InP<sub>3</sub>N<sub>6</sub> [I-42d, no. 122], (102) slab; r2SCAN (remark: may be polar); specific surface energy: 2.09 J/m^2
C54 TiSi2 [Fddd], (311) surface; r2SCAN; specific surface energy: 1.83 J/m^2
Ba<sub>2</sub>As [P-3m1, no. 164], (0001) slab; r²SCAN+rVV10; specific surface energy: 0.26 J/m^2
Zn3AsTe2 [Cmc21], (110) surface; r²SCAN+rVV10; specific surface energy: 0.51 J/m^2
La<sub>2</sub>ZrO<sub>5</sub> [Pnma, no. 62], (216) slab; r2SCAN; specific surface energy: 0.96 J/m^2
W<sub>24</sub>N<sub>47</sub>Br [P1, no. 1], (1-10) slab; r2SCAN (remark: perhaps lowered by a distortion); specific surface energy: 1.47 J/m^2
PbZnO<sub>2</sub> [Pnnm, no. 58], (100) slab; r2SCAN; specific surface energy: 0.55 J/m^2
Hf<sub>2</sub>CI<sub>2</sub> [P2<sub>1</sub>/m, no. 11], (100) slab; r²SCAN+rVV10; specific surface energy: 0.14 J/m^2
johachidolite CaAlB<sub>3</sub>O<sub>7</sub>, (010) slab; r2SCAN; specific surface energy: 1.32 J/m^2
Ti<sub>4</sub>Re<sub>3</sub>Pd [P4/mmm, no. 123], (210) slab; r2SCAN; specific surface energy: 2.90 J/m^2
ordered Ga<sub>0.5</sub>Al<sub>0.5</sub>P [R3m, no. 160], (01-15) slab; r2SCAN (remark: may be polar); specific surface energy: 1.28 J/m^2
CuMnS<sub>2</sub> [C2/m, no. 12], (11-3) slab; r2SCAN; specific surface energy: 0.47 J/m^2
KNbSe<sub>2</sub> [R3m, no. 160], (11-20) slab; r²SCAN+rVV10; specific surface energy: 0.60 J/m^2
Mo<sub>2</sub>GeC [P6<sub>3</sub>/mmc, no. 194], (0001) slab; r2SCAN; specific surface energy: 1.30 J/m^2
Zn<sub>3</sub>In<sub>2</sub>Ge<sub>3</sub>Te<sub>9</sub> [P3m1, no. 156], (0001) slab; r²SCAN+rVV10; specific surface energy: 0.19 J/m^2
Mg<sub>6</sub>Ni<sub>13</sub>Rh<sub>3</sub>Si<sub>7</sub> [R3m, no. 160], (10-17) slab, treated as non-magnetic; r2SCAN; specific surface energy: 1.94 J/m^2
LaNiSn2 [Cmcm], (110) surface, no spin; r2SCAN; specific surface energy: 0.95 J/m^2
LiSrCaMg<sub>2</sub>AlN<sub>4</sub> [P2/m, no. 10], (201) slab; r2SCAN; specific surface energy: 1.12 J/m^2
Cd3ZnTe4 [I-42m], (102) surface; r²SCAN+rVV10; specific surface energy: 0.39 J/m^2
SrBeF<sub>4</sub> [Cmcm, no. 63], (100) slab; r2SCAN; specific surface energy: 0.38 J/m^2
RaCO<sub>3</sub> [P2<sub>1</sub>/m, no. 11], (10-2) slab; r²SCAN+rVV10; specific surface energy: 0.67 J/m^2
Pb<sub>15</sub>CrS<sub>32</sub> [I4, no. 79], (112) slab; r2SCAN (remark: may be polar); specific surface energy: 0.36 J/m^2
Cu<sub>2</sub>NiSi [P2<sub>1</sub>/m, no. 11], (101) slab, treated as non-magnetic; r2SCAN; specific surface energy: 1.58 J/m^2
LaPt<sub>12</sub> [I4/mmm, no. 139], (101) slab; r2SCAN; specific surface energy: 1.38 J/m^2